Crystal & Space group & Theory & Modulus of the Fe atomic spin moment with SO coupling [μB] \\
\hline
FeIr$_{3}$ & Pmmn & DFT (r2SCAN) & 3.12 \\